Simulation summary

CdZn6O7 (Imm2) (+1.6% biaxial strain in the (010) plane) was studied in PBEsol, where its V/N equals 12.6 A^3/atom.